First-principles data

r2SCAN with HSE06 band edges gives Be on B's site in LaSiBO5 (P31) (in the growth that favours it most) a formation energy with Fermi level in mid gap of -1.00 eV.